| Crystal | Space group | Theory | Remark | Energy of mixing from CsNa5As2 and KNa5As2 in the Immm structure [meV/atom] |
|---|---|---|---|---|
| CsKNa10As4 | C2/m | SCAN+rVV10 | doubtful: it includes the strain energy of another functional's geometry | 3.140 |